Relaxed structures from a DFT study of C on O's site next to W on Hf's site in HfZrO4 (Pc); polar orthorhombic phase, Hf and Zr in alternate (001) planes, at a 4-fold site of O

They can include metastable forms, forms that only their symmetry keeps from distorting, and reference structures, such as a clean host or a free molecule. Many lattices were held, and may come from another functional. Learned potentials proposed many of the starting structures, and made any amorphous part.

A supercell with the defect (1 C, 15 Hf, 63 O, 1 W and 16 Zr atoms, charge -2), relaxed in r2SCAN:
96
Lattice="10.5309 0 -0.0159 -0.0154 5.0511 10.1562 5.2654 -10.1022 -0.008" pbc="T T T"
Hf 5.466 -8.928 -0.008
Hf 8.062 -6.179 -0.005
Hf 2.834 -1.225 0.007
W 5.81 -3.874 0.093
O 4.124 -4.83 1.148
O 9.33 -4.885 1.249
O 6.675 -0.199 1.247
O 11.959 -5.235 1.25
O 1.427 -0.226 1.261
O 4.049 0.19 1.252
O 9.322 0.22 1.251
O 6.664 -5.372 1.41
O 11.22 -7.938 1.79
O 8.597 -7.232 1.834
O 13.844 -7.192 1.822
O 11.209 -2.899 1.814
O 3.3 -2.146 1.848
O 8.593 -2.136 1.779
O 5.931 -7.979 1.851
O 5.903 -2.931 1.992
Zr 5.085 -6.213 2.527
Zr 10.367 -6.236 2.538
Zr 7.716 -3.863 2.491
Zr 13.024 -3.877 2.499
Zr 5.093 -1.171 2.547
Zr 10.373 -1.188 2.521
Zr 2.459 1.186 2.528
Zr 7.743 1.191 2.522
O 11.761 -5.249 3.805
O 3.856 -4.861 3.79
O 9.134 -4.863 3.811
O 1.219 -0.19 3.817
O 6.501 -0.193 3.796
O 3.853 0.181 3.789
O 9.122 0.189 3.799
O 6.489 -5.25 3.873
O 12.445 -7.912 4.318
O 9.8 -7.247 4.343
O 12.438 -2.87 4.334
O 15.07 -7.242 4.36
O 7.192 -2.86 4.401
O 4.547 -2.173 4.387
O 9.813 -2.189 4.354
O 1.923 2.176 4.404
Hf 5.429 1.16 5.041
Hf 8.082 -6.212 5.087
Hf 13.338 -6.231 5.066
Hf 5.463 -3.855 5.094
Hf 10.697 -3.896 5.067
Hf 2.799 -1.18 5.068
Hf 8.071 -1.174 5.071
Hf 10.696 1.174 5.057
O 11.965 -5.23 6.326
O 14.592 -4.865 6.3
O 6.657 -0.2 6.313
O 11.928 -0.204 6.318
O 4.036 0.213 6.286
O 9.301 0.187 6.316
O 6.698 -5.241 6.363
O 9.343 -4.884 6.353
O 3.299 -2.192 6.833
O 5.949 2.189 6.769
O 5.943 -2.903 6.934
O 11.198 -2.873 6.862
O 8.566 -2.169 6.882
O 0.649 2.162 6.891
O 3.32 2.891 6.931
O 8.576 2.902 6.876
Zr 15.62 -6.232 7.585
Zr 7.737 -3.874 7.64
Zr 12.988 -3.847 7.586
Zr 10.346 -1.17 7.597
Zr 5.071 -1.14 7.648
Zr 2.443 1.173 7.6
Zr 7.677 1.164 7.619
Zr 5.15 3.788 7.687
O 3.589 -0.032 8.714
O 6.481 -5.262 8.897
O 11.723 -5.146 8.873
O 9.112 -4.933 8.902
O 14.377 -4.849 8.86
O 11.639 -0.177 8.897
O 9.114 0.235 8.878
C 6.412 -0.092 9.023
O 7.086 2.452 9.231
O 12.404 -2.836 9.415
O 9.758 -2.201 9.403
O 9.795 2.883 9.442
O 7.196 -2.906 9.498
O 4.511 -2.241 9.456
O 1.896 2.169 9.456
O 4.601 2.745 9.514
Hf 10.666 -3.861 10.135
Hf 13.308 -1.168 10.13
Hf 10.666 1.18 10.138
Hf 8.081 3.941 10.14

A supercell with the defect (1 C, 15 Hf, 63 O, 1 W and 16 Zr atoms, charge -2), relaxed in HSE06:
96
Lattice="10.5309 0 -0.0159 -0.0154 5.0511 10.1562 5.2654 -10.1022 -0.008" pbc="T T T"
Hf 5.466 -8.923 0.003
Hf 10.681 -8.905 -0.013
Hf 8.056 -6.178 0.001
Hf 13.328 -6.226 -0.017
Hf 10.681 -3.866 -0.012
Hf 2.836 -1.232 0.018
Hf 8.097 -1.116 -0.007
W 5.812 -3.879 0.094
O 4.136 -4.847 1.155
O 11.969 -5.225 1.254
O 9.333 -4.889 1.254
O 1.443 -0.214 1.269
O 6.692 -0.181 1.253
O 4.065 0.179 1.258
O 9.337 0.206 1.258
O 6.672 -5.357 1.421
O 5.944 -7.961 1.838
O 11.231 -7.919 1.78
O 8.606 -7.245 1.823
O 13.86 -7.211 1.81
O 11.22 -2.882 1.8
O 3.314 -2.162 1.838
O 8.605 -2.152 1.769
O 5.924 -2.908 1.977
Zr 5.086 -6.21 2.533
Zr 10.359 -6.238 2.545
Zr 7.712 -3.859 2.498
Zr 13.017 -3.875 2.508
Zr 10.37 -1.19 2.531
Zr 2.457 1.19 2.538
Zr 7.741 1.195 2.533
Zr 5.092 -1.173 2.556
O 11.741 -5.237 3.806
O 3.836 -4.877 3.787
O 9.114 -4.874 3.813
O 1.202 -0.176 3.819
O 6.483 -0.179 3.8
O 3.837 0.169 3.791
O 9.104 0.176 3.801
O 6.472 -5.236 3.878
O 12.437 -7.9 4.304
O 9.792 -7.256 4.331
O 15.062 -7.253 4.345
O 12.429 -2.86 4.317
O 9.806 -2.199 4.341
O 7.18 -7.915 4.38
O 7.186 -2.85 4.387
O 4.54 -2.185 4.371
Hf 8.079 -6.216 5.097
Hf 13.339 -6.236 5.075
Hf 10.695 -3.893 5.077
Hf 5.464 -3.848 5.106
Hf 2.799 -1.187 5.075
Hf 8.07 -1.179 5.083
Hf 5.428 1.167 5.054
Hf 10.694 1.181 5.065
O 11.982 -5.213 6.329
O 14.608 -4.878 6.304
O 6.671 -0.184 6.322
O 11.94 -0.193 6.323
O 4.05 0.198 6.29
O 9.315 0.174 6.322
O 6.713 -5.229 6.372
O 9.355 -4.898 6.358
O 3.311 -2.212 6.817
O 5.962 2.205 6.767
O 5.956 -2.887 6.92
O 11.209 -2.858 6.852
O 8.578 -2.185 6.872
O 0.662 2.178 6.878
O 3.331 2.871 6.918
O 8.589 2.887 6.865
Zr 15.618 -6.234 7.594
Zr 12.984 -3.843 7.596
Zr 10.345 -1.172 7.607
Zr 2.44 1.172 7.608
Zr 7.676 1.167 7.636
Zr 7.733 -3.87 7.653
Zr 5.068 -1.142 7.655
Zr 5.143 3.785 7.699
O 3.57 -0.056 8.703
O 6.462 -5.248 8.898
O 11.705 -5.137 8.873
O 9.095 -4.943 8.904
O 14.359 -4.863 8.86
O 11.624 -0.161 8.895
O 9.104 0.223 8.881
C 6.407 -0.091 9.027
O 7.088 2.455 9.234
O 12.395 -2.824 9.401
O 4.505 -2.255 9.438
O 9.75 -2.209 9.391
O 1.892 2.179 9.441
O 9.791 2.874 9.427
O 7.188 -2.898 9.485
O 4.599 2.744 9.498

A supercell with the defect (1 C, 15 Hf, 63 O, 1 W and 16 Zr atoms, charge -2), relaxed in PBEsol:
96
Lattice="10.5309 0 -0.0159 -0.0154 5.0511 10.1562 5.2654 -10.1022 -0.008" pbc="T T T"
Hf 5.469 -8.924 -0.008
Hf 8.064 -6.173 -0.004
Hf 2.834 -1.227 0.008
W 5.807 -3.87 0.098
O 4.126 -4.825 1.145
O 11.96 -5.235 1.258
O 9.333 -4.886 1.258
O 1.43 -0.224 1.268
O 6.677 -0.198 1.255
O 4.05 0.188 1.259
O 9.323 0.221 1.258
O 6.661 -5.366 1.413
O 5.936 -7.972 1.847
O 11.225 -7.934 1.786
O 8.601 -7.234 1.832
O 13.849 -7.195 1.817
O 11.216 -2.894 1.811
O 3.306 -2.151 1.845
O 8.601 -2.139 1.775
O 5.911 -2.926 1.979
Zr 5.08 -6.208 2.523
Zr 10.367 -6.236 2.538
Zr 7.717 -3.863 2.492
Zr 13.021 -3.877 2.5
Zr 5.092 -1.17 2.547
Zr 10.371 -1.185 2.52
Zr 2.458 1.186 2.529
Zr 7.741 1.189 2.521
O 11.761 -5.25 3.809
O 3.856 -4.86 3.791
O 9.134 -4.863 3.815
O 1.218 -0.19 3.82
O 6.5 -0.194 3.8
O 3.852 0.181 3.792
O 9.121 0.19 3.802
O 6.49 -5.251 3.873
O 12.445 -7.915 4.314
O 9.801 -7.246 4.339
O 12.438 -2.873 4.329
O 9.812 -2.187 4.348
O 15.07 -7.239 4.354
O 7.19 -2.86 4.392
O 4.546 -2.173 4.381
O 1.924 2.173 4.4
Hf 5.429 1.159 5.04
Hf 8.082 -6.212 5.086
Hf 13.34 -6.233 5.066
Hf 5.465 -3.855 5.093
Hf 10.697 -3.896 5.066
Hf 2.8 -1.18 5.067
Hf 8.072 -1.174 5.07
Hf 10.696 1.175 5.055
O 11.96 -5.232 6.334
O 14.589 -4.866 6.306
O 6.653 -0.202 6.323
O 11.924 -0.204 6.325
O 4.034 0.211 6.291
O 9.297 0.188 6.324
O 6.696 -5.241 6.37
O 9.341 -4.885 6.362
O 3.303 -2.196 6.832
O 5.95 2.188 6.772
O 5.947 -2.901 6.93
O 11.202 -2.87 6.86
O 8.569 -2.174 6.878
O 0.649 2.166 6.887
O 3.322 2.887 6.928
O 8.576 2.899 6.88
Zr 15.618 -6.23 7.586
Zr 7.734 -3.874 7.64
Zr 12.986 -3.851 7.584
Zr 10.34 -1.17 7.596
Zr 5.066 -1.139 7.644
Zr 2.437 1.173 7.599
Zr 7.669 1.162 7.621
Zr 5.147 3.79 7.683
O 3.586 -0.03 8.713
O 6.48 -5.263 8.901
O 11.724 -5.153 8.876
O 9.112 -4.937 8.905
O 14.377 -4.845 8.863
O 11.636 -0.18 8.901
O 9.11 0.237 8.882
C 6.408 -0.097 9.027
O 7.085 2.441 9.238
O 12.405 -2.842 9.407
O 9.758 -2.2 9.396
O 1.896 2.167 9.449
O 9.796 2.887 9.436
O 7.197 -2.904 9.489
O 4.513 -2.235 9.451
O 4.605 2.735 9.511
Hf 10.667 -3.861 10.133
Hf 13.304 -1.171 10.126
Hf 10.666 1.183 10.138
Hf 8.084 3.941 10.14

A supercell with the defect (1 C, 15 Hf, 63 O, 1 W and 16 Zr atoms, charge -2), relaxed in RPBE:
96
Lattice="10.5309 0 -0.0159 -0.0154 5.0511 10.1562 5.2654 -10.1022 -0.008" pbc="T T T"
Hf 2.836 -1.227 -0.005
W 5.813 -3.876 0.091
O 4.111 -4.812 1.145
O 11.946 -5.248 1.248
O 9.32 -4.875 1.246
O 6.658 -0.215 1.246
O 4.033 0.2 1.248
O 9.306 0.236 1.248
O 1.412 -0.239 1.255
O 6.651 -5.386 1.398
O 11.208 -7.951 1.81
O 13.829 -7.177 1.841
O 11.2 -2.912 1.836
O 8.582 -2.127 1.793
O 5.918 -7.99 1.871
O 8.586 -7.223 1.851
O 3.289 -2.136 1.866
O 5.887 -2.946 2.005
Zr 5.077 -6.212 2.52
Zr 10.365 -6.232 2.527
Zr 7.712 -3.868 2.479
Zr 13.026 -3.884 2.487
Zr 5.091 -1.169 2.536
Zr 10.368 -1.184 2.509
Zr 2.455 1.181 2.516
Zr 7.738 1.187 2.511
O 11.775 -5.266 3.796
O 3.869 -4.844 3.785
O 9.145 -4.849 3.8
O 1.23 -0.207 3.808
O 6.513 -0.211 3.788
O 3.863 0.195 3.78
O 9.132 0.204 3.789
O 6.5 -5.267 3.859
O 12.464 -7.937 4.333
O 12.458 -2.894 4.35
O 9.818 -7.228 4.355
O 15.088 -7.221 4.375
O 7.209 -2.882 4.412
O 4.565 -2.152 4.402
O 9.829 -2.17 4.366
O 1.941 2.154 4.417
Hf 5.428 1.156 5.029
Hf 10.697 1.171 5.047
Hf 8.081 -6.211 5.076
Hf 13.336 -6.232 5.059
Hf 5.461 -3.859 5.083
Hf 10.697 -3.897 5.055
Hf 2.8 -1.18 5.06
Hf 8.072 -1.174 5.061
O 11.942 -5.246 6.326
O 14.572 -4.851 6.299
O 6.638 -0.22 6.314
O 11.913 -0.216 6.315
O 4.021 0.226 6.285
O 9.284 0.2 6.313
O 6.679 -5.254 6.357
O 9.324 -4.87 6.351
O 5.936 2.177 6.781
O 11.189 -2.882 6.879
O 3.29 -2.178 6.857
O 8.554 -2.159 6.901
O 11.168 2.15 6.894
O 8.565 2.91 6.895
O 5.931 -2.915 6.953
O 3.307 2.905 6.95
Zr 15.615 -6.231 7.575
Zr 7.731 -3.879 7.628
Zr 12.985 -3.851 7.574
Zr 10.341 -1.166 7.585
Zr 5.075 -1.134 7.643
Zr 2.445 1.169 7.59
Zr 7.668 1.154 7.61
Zr 5.146 3.794 7.671
O 3.614 0.003 8.722
O 6.494 -5.28 8.887
O 11.734 -5.164 8.866
O 9.123 -4.92 8.893
O 14.389 -4.83 8.852
O 11.652 -0.196 8.888
O 9.121 0.253 8.87
C 6.418 -0.102 9.014
O 7.099 2.432 9.235
O 12.425 -2.86 9.431
O 9.777 -2.181 9.413
O 7.212 -2.92 9.505
O 4.53 -2.215 9.474
O 1.912 2.147 9.47
O 4.614 2.751 9.526
O 9.812 2.905 9.457
Hf 5.452 -3.879 10.137
Hf 10.666 -3.862 10.125
Hf 13.309 -1.163 10.117
Hf 8.048 -1.123 10.14
Hf 10.669 1.181 10.13
Hf 8.081 3.944 10.131
